DFT results

monoclinic MgPd2F8 (C2/m) / HSE06 hybrid DFT / calculated least direct gap: 3.18 eV